Relaxed structures from a DFT study of a Si vacancy near the interface of SiO2 on Si0.75Ge0.25(110) strained to Si

They can include metastable forms and reference structures, such as a clean host or a free molecule. Learned potentials proposed many of the starting structures, and made any amorphous part.

A periodic cell (Ge24H6O73Si127, charge +2), relaxed in r2SCAN:
230
Lattice="10.8886 0 0 0 11.5491 0 -0.1192 0.8476 31.2664" pbc="T T T"
Si 1.514 4.098 0.531
Si 1.499 0.327 0.601
Si 7.937 2.161 0.616
Si 7.971 6.08 0.619
Si 1.47 7.905 0.64
Si 2.868 6.038 0.668
Si 2.731 9.886 0.688
Si 6.636 0.217 0.839
Si 2.906 2.206 0.757
Si 6.69 4.136 0.822
Si 6.72 8.038 0.831
Si 8.08 9.94 0.792
Si 9.5 2.204 2.442
Si 0.023 4.121 2.442
Si 9.502 6.025 2.45
Si 0.01 0.304 2.493
Ge 0.018 7.953 2.559
Si 9.545 9.929 2.61
Si 4.038 6.048 2.704
Si 3.993 9.909 2.679
Si 5.353 0.25 2.773
Si 4.051 2.183 2.776
Ge 5.412 4.119 2.797
Ge 5.396 7.997 2.783
Si 1.242 0.274 4.529
Si 8.171 2.193 4.452
Si 1.289 4.16 4.472
Si 8.203 6.039 4.472
Si 6.785 0.297 4.608
Ge 2.614 2.199 4.629
Si 2.667 6.046 4.587
Si 1.303 7.946 4.596
Ge 2.645 9.902 4.619
Ge 8.187 9.909 4.589
Si 6.857 4.126 4.652
Si 6.836 7.948 4.654
Si 9.505 6.087 6.437
Si 10.86 0.24 6.498
Ge 9.475 2.173 6.472
Si 5.461 4.134 6.545
Ge -0.01 4.153 6.479
Si 4.08 6.039 6.492
Si -0.022 7.979 6.535
Si 5.419 7.968 6.538
Si 4.084 9.907 6.549
Si 5.452 0.266 6.55
Ge 4.05 2.207 6.587
Si 9.52 9.893 6.562
Ge 8.128 6.045 8.386
Ge 1.32 0.25 8.488
Si 6.784 0.272 8.475
Si 2.673 2.211 8.541
Si 8.124 2.189 8.451
Si 1.319 4.123 8.483
Si 6.766 4.099 8.479
Ge 2.724 6.062 8.462
Si 1.338 8.001 8.469
Si 6.781 8.011 8.483
Si 2.75 9.861 8.491
Si 8.148 9.908 8.471
Ge 5.399 0.293 10.431
Si 9.466 2.175 10.387
Si -0.028 4.066 10.421
Ge 5.416 4.123 10.447
Si 4.11 6.106 10.447
Ge 9.532 6.08 10.366
Si 0.018 8.017 10.422
Si 5.429 8.023 10.379
Si 9.439 9.839 10.428
Si 3.988 2.219 10.465
Si 4.044 9.894 10.492
Si 10.801 11.778 10.46
Si 8.134 2.169 12.323
Si 1.314 4.114 12.346
Ge 2.672 6.08 12.337
Si 2.661 2.181 12.394
Si 6.765 4.132 12.408
Ge 8.144 6.105 12.352
Si 1.289 8.022 12.407
Ge 7.996 9.693 12.387
Si 2.688 9.898 12.415
Si 1.313 11.803 12.356
Si 6.731 11.781 12.4
Si 4.037 2.191 14.301
Ge 9.505 2.213 14.256
Si 5.432 4.073 14.341
Si -0.01 4.151 14.274
Ge 4.118 6.069 14.289
Si 9.497 6.09 14.306
Ge -0.034 11.747 14.326
Si 5.414 11.853 14.337
Si -0.029 7.978 14.364
Si 9.412 9.806 14.361
Si 4.01 9.972 14.375
Si 5.349 8.07 14.557
Si 1.452 4.123 16.134
Ge 8.077 6.049 16.21
Si 2.754 2.169 16.253
Ge 8.203 2.2 16.284
Si 6.733 4.092 16.283
Si 2.742 6.061 16.264
Si 8.079 9.925 16.283
Si 1.329 11.842 16.318
Si 6.75 11.841 16.268
Ge 1.298 7.98 16.377
Si 6.723 8.027 16.449
Si 2.709 9.919 16.39
Si 0.206 4.221 18.079
Si 9.519 5.952 18.07
Si 4.084 2.177 18.219
Si 9.685 2.341 18.186
Si 4.038 5.99 18.217
Si 9.415 9.982 18.194
Si 5.449 11.807 18.227
Si 5.434 4.098 18.257
Si 10.667 7.984 18.275
Si -0.021 11.815 18.277
Si 5.29 7.943 18.406
Si 4.008 9.978 18.4
O 8.577 5.515 19.349
H 3.157 2.165 19.389
O 8.65 2.772 19.387
O 1.064 4.352 19.488
O 6.442 11.756 19.532
O 6.387 4.085 19.602
O 3.088 6.022 19.552
O 8.518 10.116 19.565
O 0.885 11.589 19.624
O 6.09 7.668 19.825
O 3.136 10.268 19.77
Si 7.966 4.135 19.957
Si 1.922 5.352 20.449
Si 7.422 10.88 20.481
Si 0.281 7.934 20.566
Si 1.789 10.659 20.607
O 1.008 6.552 21.024
O 1.081 9.267 21.013
H 9.835 7.973 21.188
O 6.631 9.734 21.296
Si 6.104 8.204 21.356
O 8.287 4.151 21.506
O 8.094 11.912 21.515
O 2.538 4.524 21.668
O 4.62 8.232 22.01
O 1.991 11.483 21.959
O 6.995 7.23 22.307
O 3.134 2.118 22.588
O 4.984 4.008 22.583
Si 3.391 3.706 22.751
Si 7.723 0.855 23.019
O 6.637 2.042 23.008
Si 8.75 4.623 22.966
O 9.202 6.187 23.018
Si 2.119 1.002 23.173
O 9.997 3.739 23.452
Si 8.112 7.295 23.502
O 0.742 1.715 23.633
Si 6.11 3.437 23.618
Si 4.443 8.355 23.623
O 8.422 8.89 23.666
O 9.068 1.29 23.768
O 7.396 4.397 23.843
O 7.034 11.186 23.789
O 3.197 9.291 23.99
Si 10.243 2.308 24.179
O 4.133 6.876 24.224
O 5.823 8.95 24.243
O 2.957 4.074 24.274
Si 7.233 9.734 24.423
O 2.713 11.793 24.476
O 0.785 10.12 24.83
H 0.343 9.272 24.903
Si 2.385 10.285 24.984
O 5.36 3.285 25.054
O 7.835 6.867 25.057
Si 3.913 3.816 25.569
O 10.151 2.549 25.785
Si 3.626 6.71 25.759
O 2.022 6.968 25.855
O 7.588 9.942 25.985
O 10.305 7.178 26.119
O 9.094 4.898 26.332
O 4.021 5.247 26.326
Si 8.829 6.492 26.284
H 6.675 0.731 26.504
O 3.271 2.698 26.525
O 2.857 10.029 26.518
O 4.385 7.862 26.59
Si 9.479 3.451 26.948
Si 0.819 7.045 26.927
Si 6.764 10.911 27.009
O 5.301 10.298 27.208
Si 4.07 9.287 27.29
O 8.137 2.813 27.609
O 8.156 7.051 27.64
O 1.38 1.316 27.789
Si 2.655 2.29 27.947
O 0.884 5.768 27.891
O 1.022 8.316 27.894
O 10.481 3.59 28.217
O 7.476 10.893 28.464
O 9.868 12.041 28.546
O 2.181 3.634 28.73
O 9.687 9.437 28.713
Si 0.798 4.469 28.82
O 3.74 1.491 28.851
O 7.389 4.961 28.938
O 3.85 8.891 28.853
Si 7.465 3.361 28.975
Si 7.438 6.56 28.989
Si 0.542 12.135 28.954
O 5.944 2.842 29.073
O 5.934 7.159 29.088
Si 0.362 9.193 29.056
O 1.115 10.628 29.144
Si 8.939 10.824 29.09
Si 4.77 7.997 29.843
Si 4.811 2.068 29.908
O 8.319 2.912 30.299
O 8.33 6.992 30.292
O 0.66 1.347 30.388
O 0.55 4.875 30.373
O 0.482 8.517 30.524
O 3.795 6.981 30.656
O 8.88 10.916 30.704
O 5.521 0.906 30.784
H 3.572 10.748 30.829
O 4.02 3.058 30.922
O 5.508 9.008 30.871
H 5.581 5.035 30.986

A periodic cell (Ge24H6O73Si127, charge +2), relaxed in HSE06:
230
Lattice="10.8886 0 0 0 11.5491 0 -0.1192 0.8476 31.2664" pbc="T T T"
Si 1.519 4.091 0.545
Si 1.509 0.321 0.627
Si 7.94 2.164 0.64
Si 7.97 6.079 0.631
Si 2.869 6.035 0.676
Si 1.477 7.902 0.652
Si 2.737 9.881 0.713
Si 2.911 2.203 0.779
Si 6.693 4.135 0.84
Si 6.718 8.034 0.843
Si 8.071 9.94 0.799
Si 6.636 0.222 0.856
Si 0.023 4.12 2.45
Si 0.009 0.302 2.505
Si 9.505 2.202 2.458
Si 9.503 6.021 2.457
Ge 0.018 7.951 2.566
Si 9.546 9.927 2.61
Si 4.037 6.045 2.712
Si 3.998 9.908 2.698
Si 5.355 0.248 2.788
Si 4.06 2.18 2.79
Ge 5.415 4.121 2.814
Ge 5.395 7.994 2.796
Si 1.241 0.27 4.536
Si 8.173 2.191 4.46
Si 1.291 4.16 4.476
Si 8.208 6.038 4.477
Si 6.791 0.295 4.616
Ge 2.613 2.198 4.635
Si 2.668 6.046 4.592
Si 1.306 7.943 4.603
Ge 2.646 9.902 4.633
Ge 8.191 9.908 4.591
Si 6.867 4.125 4.662
Si 6.842 7.943 4.662
Si 9.512 6.089 6.434
Si -0.024 0.237 6.503
Ge 9.48 2.169 6.475
Si 5.466 4.134 6.546
Ge -0.008 4.153 6.482
Si 4.087 6.036 6.489
Si -0.017 7.98 6.538
Si 5.421 7.967 6.54
Si 5.457 0.265 6.551
Ge 4.056 2.206 6.588
Si 4.093 9.905 6.555
Si 9.526 9.891 6.561
Si 8.127 2.188 8.45
Ge 8.128 6.044 8.374
Ge 1.331 0.247 8.488
Si 6.789 0.271 8.472
Si 2.678 2.212 8.539
Si 1.325 4.12 8.485
Si 6.77 4.095 8.476
Ge 2.729 6.062 8.457
Si 1.348 8.002 8.465
Si 6.791 8.014 8.475
Si 2.764 9.857 8.494
Si 8.154 9.912 8.465
Ge 9.545 6.087 10.342
Ge 5.404 0.295 10.425
Si 9.469 2.175 10.381
Si -0.027 4.066 10.416
Ge 5.416 4.118 10.44
Si 4.112 6.098 10.444
Si 0.028 8.026 10.411
Si 5.423 8.018 10.355
Si 9.452 9.845 10.412
Si 3.986 2.215 10.462
Si 4.051 9.894 10.496
Si 10.807 11.784 10.451
Si 8.136 2.166 12.313
Si 1.311 4.109 12.34
Ge 2.663 6.082 12.326
Ge 8.16 6.087 12.331
Si 1.315 11.8 12.347
Si 2.658 2.18 12.386
Si 6.76 4.123 12.401
Si 1.286 8.026 12.4
Ge 8.015 9.693 12.361
Si 2.686 9.897 12.407
Si 6.735 11.774 12.393
Ge 9.509 2.212 14.244
Si 4.035 2.181 14.287
Si 5.433 4.059 14.333
Si -0.012 4.157 14.264
Ge 4.102 6.042 14.279
Si 9.498 6.099 14.297
Si 9.409 9.803 14.347
Ge -0.033 11.743 14.314
Si 5.419 11.85 14.328
Si -0.028 7.983 14.356
Si 3.997 9.985 14.368
Si 5.27 8.056 14.646
Si 1.452 4.119 16.122
Si 2.756 2.167 16.237
Ge 8.068 6.047 16.192
Ge 8.205 2.196 16.27
Si 6.733 4.085 16.269
Si 2.736 6.06 16.265
Si 8.073 9.926 16.267
Si 1.331 11.842 16.304
Si 6.747 11.838 16.259
Ge 1.289 7.978 16.372
Si 2.703 9.916 16.386
Si 6.723 8.027 16.471
Si 9.514 5.946 18.049
Si 0.204 4.218 18.065
Si 4.088 2.175 18.198
Si 9.687 2.34 18.17
Si 5.438 4.091 18.239
Si 4.042 5.98 18.212
Si 9.41 9.985 18.177
Si 5.445 11.803 18.216
Si 10.649 7.982 18.265
Si -0.022 11.816 18.258
Si 5.275 7.942 18.418
Si 4.001 9.98 18.394
O 8.569 5.502 19.317
H 3.159 2.169 19.364
O 8.654 2.765 19.37
O 1.058 4.354 19.47
O 3.098 5.989 19.546
O 8.514 10.135 19.544
O 6.428 11.745 19.523
O 6.392 4.071 19.579
O 0.878 11.592 19.603
O 6.071 7.667 19.832
O 3.13 10.287 19.756
Si 7.969 4.126 19.935
Si 1.919 5.342 20.437
Si 7.418 10.881 20.469
Si 0.281 7.932 20.551
Si 1.778 10.665 20.59
O 1.017 6.556 20.995
O 1.082 9.266 20.977
H 9.846 7.968 21.192
O 6.641 9.727 21.281
Si 6.104 8.205 21.362
O 8.298 4.15 21.48
O 8.079 11.914 21.505
O 2.515 4.518 21.665
O 1.957 11.481 21.949
O 4.625 8.243 22.02
O 6.993 7.234 22.31
O 3.09 2.111 22.572
O 4.956 3.979 22.566
Si 3.365 3.692 22.743
Si 8.731 4.617 22.949
Si 7.708 0.845 23.011
O 6.625 2.03 23.003
O 9.187 6.178 23.009
Si 2.085 0.995 23.165
O 9.963 3.726 23.453
Si 8.108 7.287 23.507
O 0.711 1.706 23.631
Si 6.088 3.425 23.599
Si 4.446 8.359 23.631
O 8.421 8.88 23.67
O 9.046 1.277 23.769
O 7.364 4.4 23.802
O 7.022 11.17 23.769
O 3.212 9.308 23.994
Si 10.215 2.299 24.181
O 4.113 6.886 24.225
O 2.947 4.06 24.267
O 5.832 8.935 24.252
Si 7.235 9.729 24.42
O 2.691 11.796 24.464
O 0.798 10.102 24.848
H 0.365 9.253 24.932
O 5.349 3.28 25.038
Si 2.394 10.289 24.989
O 7.845 6.857 25.061
Si 3.907 3.81 25.559
O 10.125 2.543 25.785
Si 3.614 6.707 25.76
O 2.013 6.954 25.872
O 7.598 9.957 25.973
O 10.303 7.161 26.143
O 9.08 4.889 26.341
O 4.02 5.242 26.307
Si 8.826 6.482 26.297
H 6.654 0.73 26.498
O 3.271 2.699 26.524
O 2.886 10.041 26.516
O 4.374 7.854 26.592
Si 0.817 7.044 26.949
Si 9.477 3.449 26.957
Si 6.773 10.913 27.005
O 5.326 10.273 27.219
Si 4.083 9.281 27.294
O 8.148 2.813 27.641
O 8.148 7.04 27.648
O 1.398 1.316 27.815
O 0.887 5.788 27.932
O 1.018 8.328 27.895
Si 2.667 2.298 27.952
O 10.498 3.599 28.205
O 7.502 10.908 28.447
O 9.89 12.043 28.573
O 2.19 3.644 28.721
O 9.698 9.445 28.734
Si 0.807 4.47 28.83
O 3.763 1.512 28.85
O 3.863 8.884 28.855
Si 7.477 3.365 29.005
O 7.397 4.961 28.96
Si 7.438 6.557 29.004
Si 0.562 12.133 28.978
O 5.959 2.85 29.108
O 5.934 7.149 29.102
Si 0.372 9.198 29.07
Si 8.949 10.831 29.099
O 1.129 10.626 29.161
Si 4.816 2.08 29.927
Si 4.773 7.989 29.853
O 8.329 2.924 30.328
O 8.326 6.992 30.306
O 0.681 1.336 30.413
O 0.563 4.851 30.387
O 0.498 8.521 30.533
O 3.793 6.982 30.666
O 8.857 10.917 30.708
O 5.516 0.918 30.807
O 4.012 3.06 30.934
O 5.51 8.995 30.882
H 3.581 10.746 30.858
H 5.582 5.029 31.008

A periodic cell (Ge24H6O73Si127, charge +1, net moment 1 μB), relaxed in HSE06:
230
Lattice="10.8886 0 0 0 11.5491 0 -0.1192 0.8476 31.2664" pbc="T T T"
Si 1.523 0.337 0.639
Si 1.528 4.105 0.555
Si 7.987 6.099 0.639
Si 7.958 2.183 0.653
Si 2.88 6.05 0.69
Si 1.491 7.918 0.666
Si 2.754 9.898 0.729
Si 2.924 2.221 0.79
Si 8.083 9.956 0.806
Si 6.652 0.242 0.869
Si 6.711 4.155 0.853
Si 6.73 8.051 0.856
Si 0.027 0.325 2.516
Si 9.522 2.225 2.472
Si 0.04 4.144 2.465
Si 9.518 6.045 2.467
Ge 0.036 7.972 2.579
Si 9.563 9.948 2.609
Si 4.052 6.064 2.727
Si 4.019 9.928 2.713
Si 5.376 0.272 2.801
Si 4.078 2.203 2.799
Ge 5.434 4.143 2.827
Ge 5.416 8.012 2.813
Si 1.265 0.295 4.543
Si 8.2 2.22 4.482
Si 1.312 4.189 4.493
Si 8.225 6.064 4.49
Si 6.816 0.32 4.629
Ge 2.633 2.225 4.644
Si 2.694 6.071 4.617
Si 1.327 7.965 4.613
Ge 2.668 9.925 4.648
Ge 8.211 9.929 4.588
Si 6.886 4.149 4.677
Si 6.856 7.967 4.685
Si 9.53 6.117 6.447
Si 0.005 0.265 6.511
Ge 9.517 2.203 6.496
Ge 0.031 4.196 6.512
Si 4.111 6.069 6.519
Si 9.557 9.919 6.546
Si 5.475 0.287 6.561
Ge 4.078 2.231 6.599
Si 5.485 4.162 6.561
Si 0.01 8.003 6.551
Si 5.454 7.996 6.579
Si 4.11 9.925 6.571
Ge 8.128 6.084 8.378
Si 8.181 9.934 8.434
Ge 1.36 0.261 8.496
Si 6.806 0.292 8.481
Si 2.69 2.239 8.541
Si 8.142 2.211 8.458
Si 6.788 4.12 8.493
Si 1.384 4.179 8.513
Ge 2.824 6.125 8.541
Si 1.377 8.022 8.478
Si 6.794 8.059 8.523
Si 2.796 9.875 8.523
Ge 9.572 6.093 10.325
Ge 5.388 0.331 10.419
Si 9.489 2.179 10.385
Si 0.001 4.067 10.421
Ge 5.418 4.164 10.449
Si 0.04 8.045 10.415
Si 9.453 9.862 10.389
Si 10.822 11.783 10.445
Si 3.984 2.258 10.464
Si 4.251 6.237 10.528
Si 4.097 9.889 10.508
Si 5.717 8.166 10.616
Ge 7.832 9.58 12.183
Si 8.139 2.117 12.308
Si 1.337 4.129 12.342
Ge 8.256 5.886 12.332
Ge 2.712 6.096 12.348
Si 1.318 11.784 12.345
Si 2.65 2.176 12.387
Si 6.743 4.045 12.41
Si 1.305 8.026 12.397
Si 2.715 9.896 12.419
Si 6.719 11.756 12.377
Ge 9.507 2.179 14.236
Si 9.285 9.722 14.241
Si 4.025 2.155 14.285
Si -0.008 4.122 14.262
Si 5.398 4.052 14.336
Ge 4.103 6.066 14.335
Si 9.504 6.068 14.327
Si -0.055 7.972 14.324
Ge 10.786 11.665 14.269
Si 5.393 11.807 14.316
Si 4.009 9.91 14.398
Si 5.41 8.037 14.486
Si 1.422 4.088 16.136
Si 2.705 2.122 16.209
Ge 8.034 6.038 16.196
Si 8.038 9.874 16.228
Si 6.731 11.804 16.241
Ge 8.187 2.167 16.258
Si 6.721 4.058 16.255
Si 2.697 6.025 16.258
Si 1.266 11.792 16.276
Ge 1.259 7.962 16.355
Si 2.671 9.904 16.372
Si 6.659 8.003 16.453
Si 9.487 5.915 18.044
Si 0.168 4.181 18.07
Si 9.377 9.959 18.141
Si 4.053 2.142 18.164
Si 9.65 2.309 18.172
Si 5.402 4.067 18.209
Si 4.004 5.961 18.201
Si 10.618 7.958 18.245
Si -0.064 11.791 18.243
Si 5.414 11.773 18.192
Si 5.25 7.917 18.402
Si 3.965 9.952 18.378
H 3.138 2.139 19.341
O 8.535 5.475 19.314
O 8.608 2.734 19.37
O 1.024 4.323 19.48
O 8.462 10.115 19.501
O 6.378 11.729 19.522
O 6.347 4.045 19.561
O 3.084 5.945 19.556
O 0.846 11.569 19.588
O 6.035 7.643 19.832
O 3.107 10.272 19.753
Si 7.923 4.1 19.918
Si 1.888 5.319 20.433
Si 7.383 10.861 20.442
Si 0.255 7.917 20.525
Si 1.75 10.647 20.572
O 0.991 6.541 20.982
O 1.053 9.25 20.971
H 9.822 7.953 21.174
Si 6.078 8.189 21.349
O 6.626 9.707 21.276
O 8.24 4.132 21.47
O 8.056 11.891 21.484
O 2.472 4.506 21.68
O 1.924 11.466 21.937
O 4.605 8.239 22.024
O 6.961 7.221 22.314
O 3.066 2.096 22.571
O 4.928 3.965 22.563
Si 3.336 3.678 22.74
Si 8.699 4.602 22.927
Si 7.688 0.83 22.985
O 6.606 2.018 22.986
O 9.161 6.16 22.992
Si 2.058 0.977 23.152
O 9.933 3.71 23.429
Si 8.09 7.276 23.494
O 0.687 1.691 23.626
Si 6.068 3.411 23.586
Si 4.435 8.351 23.631
O 8.405 8.868 23.653
O 9.024 1.262 23.753
O 7.342 4.388 23.8
O 7.001 11.161 23.754
O 3.196 9.292 24.002
Si 10.188 2.288 24.165
O 4.108 6.878 24.232
O 2.93 4.044 24.271
O 5.817 8.929 24.259
Si 7.223 9.721 24.404
O 2.665 11.781 24.455
H 0.36 9.226 24.93
O 0.787 10.08 24.876
O 5.337 3.262 25.029
Si 2.384 10.278 24.995
O 7.848 6.854 25.057
Si 3.9 3.798 25.555
O 10.102 2.542 25.77
Si 3.612 6.699 25.765
O 2.01 6.948 25.881
O 7.604 9.956 25.954
O 10.304 7.168 26.149
O 9.086 4.895 26.344
O 4.017 5.231 26.304
Si 8.826 6.488 26.296
H 6.654 0.726 26.484
O 3.274 2.691 26.529
O 2.894 10.041 26.518
O 4.369 7.843 26.603
Si 9.478 3.451 26.953
Si 0.816 7.049 26.959
Si 6.781 10.909 26.989
O 5.338 10.262 27.208
Si 4.09 9.277 27.296
O 8.153 2.822 27.649
O 8.147 7.049 27.646
O 1.409 1.32 27.826
O 0.881 5.795 27.944
O 1.026 8.332 27.904
Si 2.676 2.303 27.962
O 10.511 3.597 28.194
O 7.517 10.911 28.427
O 9.902 12.049 28.575
O 2.198 3.654 28.721
O 9.71 9.451 28.738
Si 0.81 4.472 28.836
O 3.774 1.524 28.862
O 3.876 8.895 28.86
Si 7.487 3.378 29.015
O 7.409 4.974 28.96
Si 7.447 6.57 29.01
Si 0.571 12.139 28.989
O 5.967 2.865 29.113
O 5.941 7.161 29.108
Si 0.382 9.204 29.08
Si 8.957 10.838 29.096
O 1.14 10.632 29.163
Si 4.827 2.097 29.939
Si 4.784 8.003 29.865
O 8.341 2.941 30.335
O 8.336 7.007 30.307
O 0.692 1.342 30.421
O 0.568 4.849 30.393
O 0.51 8.534 30.544
O 3.804 6.997 30.676
O 8.854 10.93 30.701
O 5.531 0.939 30.818
O 4.021 3.082 30.937
O 5.526 9.01 30.887
H 3.591 10.765 30.867
H 5.604 5.046 31.016

A periodic cell (Ge24H6O73Si127), relaxed in HSE06:
230
Lattice="10.8886 0 0 0 11.5491 0 -0.1192 0.8476 31.2664" pbc="T T T"
Si 1.51 4.052 0.563
Si 7.961 6.038 0.645
Si 1.501 0.279 0.67
Si 7.935 2.119 0.658
Si 2.861 5.997 0.698
Si 1.464 7.862 0.684
Si 2.903 2.161 0.805
Si 2.729 9.838 0.759
Si 8.061 9.896 0.827
Si 6.622 0.177 0.863
Si 6.685 4.09 0.861
Si 6.704 7.991 0.864
Si -0.003 0.24 2.545
Si 9.491 2.139 2.486
Si 0.013 4.059 2.465
Si 9.49 5.962 2.47
Ge 0.003 7.896 2.594
Si 4.033 5.988 2.729
Si 3.994 9.851 2.742
Si 9.524 9.87 2.652
Si 5.355 0.19 2.806
Si 4.055 2.12 2.813
Ge 5.412 4.063 2.839
Ge 5.395 7.938 2.822
Si 8.169 2.115 4.5
Si 1.288 4.084 4.489
Si 8.2 5.969 4.492
Si 1.232 0.192 4.581
Si 2.659 5.977 4.607
Si 1.298 7.879 4.63
Ge 8.179 9.835 4.648
Si 6.778 0.222 4.65
Ge 2.609 2.121 4.661
Si 6.858 4.052 4.694
Si 6.827 7.869 4.698
Ge 2.648 9.832 4.683
Si 9.525 6.006 6.431
Ge 9.488 2.073 6.513
Ge -0.008 4.064 6.493
Si 4.063 5.961 6.509
Si 5.449 0.178 6.595
Ge 4.04 2.111 6.63
Si 5.444 4.053 6.575
Si -0.016 7.909 6.573
Si 5.423 7.878 6.587
Si 4.086 9.811 6.615
Si 9.504 9.803 6.636
Si -0.017 11.68 6.567
Ge 8.146 5.969 8.355
Si 8.122 2.107 8.479
Si 1.322 4.032 8.493
Si 6.771 4.02 8.489
Ge 2.708 5.98 8.482
Si 1.328 7.934 8.519
Si 6.756 7.889 8.526
Si 6.786 11.732 8.52
Si 2.635 2.099 8.569
Si 2.834 9.725 8.616
Si 8.118 9.799 8.553
Ge 1.328 11.641 8.578
Si 9.489 2.115 10.399
Si -0.028 4.028 10.411
Ge 5.373 3.994 10.428
Si 4.116 6.008 10.409
Ge 9.509 6.001 10.36
Si 3.971 2.087 10.468
Si -0.033 7.971 10.459
Ge 5.405 11.716 10.482
Si 10.742 11.667 10.528
Si 5.722 7.69 10.625
Si 4.227 9.643 10.597
Si 9.305 9.733 10.593
Ge 7.806 6.254 12.09
Si 8.14 2.192 12.31
Si 1.322 4.132 12.331
Si 6.763 4.1 12.347
Ge 2.718 6.09 12.33
Si 2.641 2.181 12.389
Si 1.305 8.02 12.4
Si 2.749 9.871 12.425
Si 1.347 11.767 12.354
Si 6.74 11.849 12.453
Ge 7.805 9.699 12.688
Si 9.327 6.225 14.101
Ge 9.539 2.281 14.222
Si 10.803 4.296 14.191
Ge 4.3 6.289 14.199
Si 5.717 8.344 14.246
Si 5.379 0.41 14.343
Si 4.023 2.293 14.287
Si 5.434 4.168 14.272
Si 10.817 8.023 14.315
Ge 0.008 11.817 14.33
Si 9.454 9.912 14.424
Si 4.066 10.013 14.385
Si 1.459 4.285 16.026
Ge 8.061 6.157 16.116
Si 2.727 2.292 16.213
Ge 8.214 2.274 16.24
Si 6.752 4.171 16.201
Si 2.837 6.181 16.151
Si 6.759 11.914 16.247
Ge 1.306 8.037 16.313
Si 2.717 9.991 16.35
Si 8.102 10.007 16.325
Si 1.364 11.926 16.306
Si 6.71 8.135 16.385
Si 0.223 4.328 17.982
Si 9.517 6.034 17.973
Si 9.722 2.431 18.114
Si 4.068 6.056 18.148
Si 4.096 2.273 18.156
Si 5.466 4.171 18.167
Si 10.67 8.054 18.212
Si 9.44 10.076 18.203
Si 0.005 11.91 18.248
Si 5.442 11.876 18.189
Si 5.286 8.025 18.352
Si 3.996 10.046 18.361
H 3.195 2.288 19.345
O 8.584 5.591 19.264
O 8.724 2.861 19.352
O 1.052 4.439 19.416
O 6.42 4.131 19.516
O 3.139 6.016 19.503
O 6.427 11.789 19.51
O 8.562 10.203 19.594
O 0.899 11.706 19.615
O 3.132 10.344 19.744
O 6.083 7.752 19.789
Si 7.993 4.211 19.873
Si 1.939 5.4 20.377
Si 0.295 7.981 20.487
Si 7.418 10.937 20.457
Si 1.778 10.726 20.561
O 1.055 9.337 20.939
O 1.072 6.63 20.961
H 9.87 7.98 21.155
Si 6.114 8.259 21.319
O 6.645 9.784 21.286
O 8.271 4.24 21.437
O 8.053 11.973 21.515
O 2.501 4.555 21.623
O 4.642 8.279 22.009
O 1.961 11.496 21.958
O 7.003 7.287 22.284
O 3.064 2.148 22.568
O 4.932 4.013 22.552
Si 3.336 3.732 22.708
Si 8.709 4.654 22.912
Si 7.681 0.877 23.018
O 6.592 2.057 23.024
O 9.184 6.208 23.015
Si 2.068 1.021 23.155
O 9.928 3.742 23.422
Si 8.103 7.323 23.492
O 0.687 1.725 23.622
Si 6.062 3.465 23.585
Si 4.457 8.387 23.614
O 8.426 8.912 23.677
O 9.015 1.303 23.79
O 7.343 4.434 23.774
O 7.005 11.197 23.784
O 3.234 9.348 23.991
Si 10.192 2.327 24.166
O 2.918 4.097 24.241
O 4.098 6.917 24.21
O 5.837 8.947 24.262
Si 7.234 9.754 24.423
O 2.673 11.834 24.469
H 0.416 9.231 24.851
O 0.812 10.101 24.856
O 5.322 3.327 25.027
Si 2.406 10.319 24.987
O 7.834 6.885 25.05
Si 3.868 3.834 25.536
Si 3.587 6.732 25.738
O 10.123 2.58 25.771
O 1.984 6.982 25.847
O 7.602 9.976 25.977
O 10.281 7.159 26.161
O 9.041 4.897 26.34
O 3.975 5.264 26.292
Si 8.796 6.493 26.295
H 6.646 0.733 26.537
O 3.236 2.715 26.499
O 2.901 10.072 26.516
O 4.35 7.864 26.584
Si 0.805 7.05 26.947
Si 9.465 3.463 26.955
Si 6.778 10.911 27.027
O 5.337 10.259 27.24
Si 4.078 9.286 27.303
O 8.153 2.802 27.648
O 8.11 7.038 27.648
O 1.392 1.313 27.832
Si 2.664 2.298 27.94
O 0.906 5.789 27.922
O 1.02 8.327 27.896
O 10.495 3.62 28.194
O 7.513 10.895 28.464
O 9.895 12.029 28.605
O 2.192 3.643 28.711
O 9.707 9.432 28.747
O 3.776 1.512 28.815
Si 0.813 4.475 28.829
O 7.395 4.941 28.95
O 3.857 8.873 28.858
Si 7.479 3.346 29.02
Si 7.414 6.538 29.009
Si 0.569 12.121 29.002
O 5.961 2.831 29.121
O 5.903 7.114 29.099
Si 0.381 9.186 29.085
Si 8.956 10.813 29.129
O 1.14 10.613 29.162
Si 4.811 2.054 29.929
Si 4.753 7.964 29.863
O 8.33 2.902 30.338
O 8.301 6.969 30.307
O 0.693 1.309 30.439
O 0.57 4.84 30.385
O 0.509 8.5 30.539
O 3.763 6.961 30.663
O 8.858 10.88 30.734
O 5.507 0.885 30.8
O 3.985 3.016 30.931
O 5.508 8.957 30.886
H 3.567 10.704 30.897
H 5.582 4.978 31.019
